Ru (ruthenium) (P63/mmc), Ge substituting for Ru at the I2 intrinsic stacking fault on (0001) / RPBE on r²SCAN geometries (remark: not checked against measurements; the reference site may not be converged) / ΔE_seg (site adjacent to the fault plane, nearest position, negative = segregation favored): -0.483 eV